DFT results

Crystal & System & Theory & d_min(C–Ti) [Å] & Longest C–Ti bond length [Å] \\
\hline
clean TiC(100) surface & surface C atom (bonded to 5 Ti; level with the surface's top heavy atom; one of 13 alike) & r²SCAN+rVV10 & 2.16 & 2.20 \\